Computed values

PdRu2Si3 (P4mm)
functional: SevenNet-l3i5 (machine-learned potential)
cell volume per atom: 14 Å^3/atom

In3GaN2As2 (Pmm2)
functional: DFT (PBEsol)
density ρ: 6.186 g/cm³
average nearest-neighbor distance ⟨dNN⟩: 2.250 Å
lattice parameter a: 3.694 Å
b-axis length: 3.878 Å
lattice constant c: 11.10 Å
mean N-site bond distance (CN = 4): 2.186 Å

BiSbTe3, sheet, -3% equibiaxial in-plane strain
functional: PBE+D3(BJ)
electron affinity χ: 3.8 eV

LaScTa2O8 (Cm), -2% uniaxial strain along [100]
functional: DFT (PBEsol)
lattice parameter a: 14.66 Å
b-axis length: 3.900 Å
lattice constant c: 5.518 Å
density ρ: 7.107 g/cm³
average nearest-neighbor distance ⟨dNN⟩: 1.978 Å
smallest first-neighbour distance of tantalum: 1.837 Å

O6PbSrTi2 (P4mm), keeping the BaSrTi2O6 lattice
functional: DFT (PBEsol)
remark: doubtful
electron effective mass: 0.66 m_0

WMo3N4 (P2/m), +2.4% biaxial strain in the (010) plane
functional: r2SCAN meta-GGA
longest Mo bond length in the first coordination shell: 2.228 Å
(010) out-of-plane strain: -1.649 %

InN6Sc5 (Cm)
functional: PET-OMAD-S (machine-learned potential)
cell volume per atom: 13 Å^3/atom

ordered Mg0.125Zn0.875O (Cm), +1% strain applied along the [100] axis
functional: PBE+D3(BJ)
direction-averaged hole mass mh (harmonic mean): 0.598 m_0
strain energy: 0.411 meV per atom
longitudinal stress in uniaxial tension (+) or compression (−): 1.166 GPa

Ca3NaO12V4 (R-3)
functional: PBE+U
computed band gap on the k-point mesh, which may exceed the true gap (0 if below 0.1 eV): 1.18 eV

Al2MnTe4 (I-42m), applied [001]–[100] shear of +5.4%
functional: HSEsol
total magnetic moment per atom: 0.0 Bohr magnetons per atom

CdS (cadmium sulfide) (P3_121)
functional: DFT (PBEsol)
heat of formation: -0.6 eV atom⁻¹
experiment: CdS (greenockite, P63mc): formation enthalpy -161.9 kJ/mol (298.15 K)

InF3 (Pm-3m), on the lattice of ScF3
functional: vdW-DF2
lowest optical phonon frequency at Γ (imaginary shown as negative): 22.80 cm^-1

AlIn3N6Sc2 (Fmmm), applied [010]–[001] shear of +1.5%
functional: r2SCAN meta-GGA
average nearest-neighbor distance ⟨dNN⟩: 2.191 Å
smallest first-neighbour distance of indium: 2.259 Å
longest In bond length in the first coordination shell: 2.283 Å

NbO5V (Cm), -2.4% equibiaxial strain in (001)
functional: RPBE
remark: doubtful
direction-averaged hole mass mh (harmonic mean): 2.216 m_0

AlInNSb (R3m)
functional: revPBE+D3
remark: doubtful
⟨vF⟩: 4.316 10⁵ m/s

LiSbSe2, sheet, -1% equibiaxial in-plane strain
functional: revTPSS
strain energy: 2.023 meV per atom
mean in-plane stress (σxx + σyy)/2 (negative in compression): -1.629 N/m